The recoil ejection of SiBr from the surface of initially bare Si(100), with buckled dimers (p(2×2)), then modified (added HBr: 1.7 per nm²) (kick along the outward normal to the group SiBr as a whole, which has 3 Si-Si bonds to the surface and whose Si lies 2.08 Å below the highest atom, 1.18 nm² cell at 0 K, one trajectory after a recoil of 18.89 eV) was studied in r²SCAN molecular dynamics, where its SiBr center-of-mass kinetic energy along the surface normal at 9.06 fs equals 17.93 eV, its SiBr center-of-mass kinetic energy along the surface normal at 18.48 fs equals 15.82 eV, its SiBr center-of-mass kinetic energy along the surface normal at 28.14 fs equals 13.68 eV, its SiBr center-of-mass kinetic energy along the surface normal at 38.13 fs equals 12.37 eV, its SiBr center-of-mass kinetic energy along the surface normal at 50.23 fs equals 11.37 eV and its SiBr center-of-mass kinetic energy along the surface normal at 61.07 fs equals 10.50 eV.